Simulation summary

Al₆As₅Sb (R3) | DFT (PBEsol) | calculated widest band gap in the vicinity of the Fermi level 1.307 eV | calculated energy gap between occupied and unoccupied states 1.307 eV
LiZrRhSn intermetallic (F4̄3m) | HSEsol | calculated widest band gap in the vicinity of the Fermi level 1.775 eV | calculated energy gap between occupied and unoccupied states 1.775 eV
Y2Sc4InN7 (Imm2), neutral Sc vacancy (site 2 of 4), 28-atom cell | MS1 (remark: doubtful: the moment doesn't fit the electron count, so bands are partly filled on this k-mesh) | calculated widest band gap in the vicinity of the Fermi level 0.558 eV | calculated energy gap between occupied and unoccupied states 0.000 eV
CuAl₂AsSe₂ (I4̄m2), point defect Bi_Se, substituted fraction x = 1/10 | DD-r2SCANH (remark: doubtful) | calculated widest band gap in the vicinity of the Fermi level 1.014 eV
magnesium mercury selenide MgHgSe₂ (I4̄2d) | hybrid DFT (HSE06) | calculated widest band gap in the vicinity of the Fermi level 1.702 eV | calculated energy gap between occupied and unoccupied states 1.702 eV
TlMnSbI₆ (P312), point defect Hᵢ (q = 0), periodic cell with 27 atoms | hybrid DFT (HSE06) | calculated widest band gap in the vicinity of the Fermi level 2.315 eV | calculated energy gap between occupied and unoccupied states 2.315 eV | net μ_spin per cell 14 μ_B | max. atomic spin moment ms 4.691 μ_B
orthorhombic beryllium silicon nitride (Pna2₁), point defect Pd_Si, substituted fraction x = 1/16 | DFT (r2SCAN) | calculated widest band gap in the vicinity of the Fermi level 3.618 eV | calculated energy gap between occupied and unoccupied states 0.534 eV
RbMgBO₃ (P2₁3), point defect V_Mg (q = 0), periodic cell with 24 atoms | DFT-LDA | calculated widest band gap in the vicinity of the Fermi level 4.079 eV | calculated energy gap between occupied and unoccupied states 0.000 eV
strontium tin oxide Sr₃Sn₂O₇ (Cmcm), point defect C_O (site 1 of 4), substituted fraction x = 1/14 | hybrid DFT (HSE06) | calculated widest band gap in the vicinity of the Fermi level 2.413 eV | calculated energy gap between occupied and unoccupied states 2.413 eV | net μ_spin per cell 2 μ_B | max. atomic spin moment ms 1.240 μ_B
W₂O₃I₄ (P1̄), point defect Se_I (site 3 of 3), substituted fraction x = 1/16 | sX-LDA (remark: doubtful: a hybrid seldom loses a moment, so this one has probably kept a false state from its start) | calculated widest band gap in the vicinity of the Fermi level 0.319 eV | calculated energy gap between occupied and unoccupied states 0.000 eV | net μ_spin per cell 0.018 μ_B | max. atomic spin moment ms 0.009 μ_B
double perovskite Cs2NaSbCl6 (Fm-3m) | hybrid DFT (HSE06) | calculated widest band gap in the vicinity of the Fermi level 3.891 eV | calculated energy gap between occupied and unoccupied states 3.891 eV
HfS₂ (hafnium disulphide), point defect Se_S in a sheet, substituted fraction x = 1/24 | SCAN | calculated widest band gap in the vicinity of the Fermi level 1.583 eV | calculated energy gap between occupied and unoccupied states 1.583 eV